- PdMnN₂ in I4̄2d, no. 122, -3.6% [100] uniaxial strain, lateral dimensions fixed: r2SCAN near-Fermi-level density of states (DOS, window half-width ≈ 0.2 eV) 0.687 states/eV per atom, E_strained − E_unstrained 11.90 meV atom⁻¹, σ_uniaxial (tensile > 0) -10.04 GPa
- Ag2CuSn in P3m1: LDA near-Fermi-level density of states (DOS, window half-width ≈ 0.2 eV) 0.353 states/eV per atom
- SnGaYSi in P4/mmm, no. 123, under biaxial strain of +3% in the (110) plane, other dimensions fixed: PBEsol near-Fermi-level density of states (DOS, window half-width ≈ 0.2 eV) 0.428 states/eV per atom, E_strained − E_unstrained 17.83 meV atom⁻¹, average in-plane stress (tensile positive) 4.379 GPa
- tantalum(IV) sulfide in R3̄m, no. 166: r2SCAN+rVV10 near-Fermi-level density of states (DOS, window half-width ≈ 0.2 eV) 0.509 states/eV per atom